DFT results

* KEuBeF₆ (P2₁/m): r2SCAN magnetic moment 0.00 μB per atom
* YScRuSi₂ (I4̄m2): r2SCAN states at the Fermi level 0.40 per eV per atom
* ScPd₈Ag₂ (C2/m): r2SCAN volume 15.6 Å³ per atom
* C₁₆H₁₂N₂O₅Pb (C2/c): r²SCAN+rVV10 electron effective mass 2.80 electron masses
* Sr2Ga3Al (P-6m2): r2SCAN quadrupole coupling size (Al) 6.49 MHz, highest NQR line (Al) 1.95 MHz
* MgZrIr (Pnma): r2SCAN interband ε2 (0.5 eV) 55, interband ε2 (0.75 eV) 27, interband ε2 (1 eV) 22, interband ε2 (1.25 eV) 21, interband ε2 (1.5 eV) 20, interband ε2 (2 eV) 20
* KBiSe₂ (R3̄m): r²SCAN + SOC valence spin splitting 0.00 meV, valence spin splitting coefficient α 0.00 eV Å, conduction spin splitting 0.00 meV, conduction spin splitting coefficient α 0.00 eV Å
* RbCuMnBr6 (C2): r²SCAN+U+rVV10 formation energy -0.95 eV per atom